Simulation summary

We ran rev-vdW-DF2 on the reaction Ni(dmap)2* → Ni(CH3N(CH3)CH2C(CH3)O)(dmap)* + H* on Al/Ni-terminated NiAl(110) precovered with 7.3 CH3 per nm² (1.64 nm² cell, dmap: 1-dimethylamino-2-propoxide) (remark: this method missed its lab check on clean surfaces' barriers) and found that its activation barrier from the adsorbed reactant is 1.39 eV and its energy of the transition state relative to the gas-phase reactant is 0.59 eV.
We ran harmonic transition-state theory on rev-vdW-DF2 on transfer of H from adsorbed Mo(N(CH3)2)4 to the surface, giving Mo(CH3NCH2)(N(CH3)2)3* and H*, on Mo(110) carrying 5.7 CH3 per nm² (cell cross-section 1.75 nm^2) (remark: this method missed its lab check on clean surfaces' barriers; any barrier to entering the layer is left out; may be too fast, as any rise to the separated fragments isn't counted) and found that its log10 of the reaction probability per collision from the gas (300 °C, if the layer doesn't block it) is -6.9.